Computed values

1. AlB2-type ZrB2 (space group P6/mmm): PBE (remark: doubtful: it includes the strain energy of another functional's geometry) E_f -1.00 eV/atom [experiment: formation enthalpy -76 kcal/mol]